At the LDA (VWN) level, CrSe2 (Pa-3) (remark: doubtful: it includes the strain energy of another functional's geometry) shows a relative energy (octahedral 1T polymorph taken as zero) of 39.47 meV per atom.

At the r2SCAN+rVV10 level, HfS2 (P63/mmc, No. 194) shows a relative energy (octahedral 1T polymorph taken as zero) of 246.0 meV per atom.

At the LDA level, CrS2 (Fd-3m, No. 227) (initialized in the R-3m phase) (remark: doubtful: it includes the strain energy of another functional's geometry) shows a relative energy (octahedral 1T polymorph taken as zero) of 32.34 meV per atom.

According to r2SCAN+rVV10, ZrTe2 (P63/mmc) (remark: doubtful: it includes the strain energy of another functional's geometry) has a relative energy (octahedral 1T polymorph taken as zero) of 108.8 meV per atom.

At the PET-MAD-S 1.6 (machine-learned potential) level, HfSe2 (P63/mmc, No. 194) (remark: doubtful: it includes the strain energy of another functional's geometry) shows a relative energy (octahedral 1T polymorph taken as zero) of 204.1 meV per atom.

At the LDA level, SnS2 (P63/mmc, No. 194) shows a relative energy (octahedral 1T polymorph taken as zero) of 271.4 meV per atom.

At the LDA level, NbTe2 (Pa-3) (remark: doubtful: it includes the strain energy of another functional's geometry) shows a relative energy (octahedral 1T polymorph taken as zero) of 382.1 meV per atom.